perturbation theory (r2SCAN) run on AgMg2GaSe4 (Pmn21), temperature: 600, bands: hse06, carriers: electrons, doping: 19 finished: electronic permittivity, as AMSET was given it = 5.4
perturbation theory (r2SCAN) run on SrAgTeF (P4/nmm) finished: electronic permittivity, as AMSET was given it = 5.7
perturbation theory (r2SCAN) run on HgIn4P4S (I-4, no. 82), temperature: 900, bands: hse06, carriers: holes, doping: 19 finished: electronic permittivity, as AMSET was given it = 10.2
perturbation theory (r2SCAN) run on Al2Te3 (aluminum telluride) (Cc, no. 9) finished: electronic permittivity, as AMSET was given it = 7.0
perturbation theory (r2SCAN) run on CsLaTe2 (R-3m, no. 166) finished: electronic permittivity, as AMSET was given it = 5.5
perturbation theory (r2SCAN) run on Cd2SnO4 (cadmium stannate) (Pbam, no. 55) finished: electronic permittivity, as AMSET was given it = 4.7
perturbation theory (r2SCAN) run on LiNbO3-type zinc metastannate, temperature: 300, bands: hse06, carriers: electrons, doping: 19 finished: electronic permittivity, as AMSET was given it = 4.3
perturbation theory (r2SCAN) run on LaRhSe3 (Pnma, no. 62) finished: electronic permittivity, as AMSET was given it = 16.7
perturbation theory (r2SCAN) run on Mg2GaSbO6 (R3, no. 146) finished: electronic permittivity, as AMSET was given it = 3.7
perturbation theory (r2SCAN) run on CsSbS2 (P21/c, no. 14) finished: electronic permittivity, as AMSET was given it = 5.2
perturbation theory (r2SCAN) run on ordered MgSe0.8S0.2 (Immm, no. 71) finished: electronic permittivity, as AMSET was given it = 5.6
perturbation theory (r2SCAN) run on schafarzikite-type MgSb2O4 finished: electronic permittivity, as AMSET was given it = 4.2